DFT results

Within transition-state theory on r²SCAN+rVV10, the reaction SiH(NMe2)3 → Si(NMe2)3* + H* (SiH(NMe2)3 = tris(dimethylamino)silane) at a full inhibitor layer of aniline (bound by aniline → C6H6N* + ½ H2; 2.0 per nm²) on bare W(110) slab (1.48 nm² cell, gas at 10 Pa) (remark: not checked against measurements; its electronic state is in doubt; with estimated vibrations) is found to have an activation energy for reaction out of the adsorbed state from the Arrhenius equation at 250 °C of 0.48 eV, a log10 of the pre-exponential factor for the reaction from the adsorbed state in s⁻¹ at 250 °C of 10.3 and a log10 of the first-order rate constant for reaction of the adsorbed species, in s⁻¹, at 250 °C of 5.7.